Calculated properties

Formula & Symmetry & System & Method & Remark & Direction-averaged hole mass m$_h$ (harmonic mean) [m_e] \\
\hline
IrO$_{12}$Y$_6$ & R$\bar{3}$, #148 & uniaxial strain ∥ [0001]: +4.5% & r²SCAN & doubtful & 3.478 \\
MgS$_2$SeSn$_2$ & I4mm, #107 & - & r²SCAN & - & 0.147 \\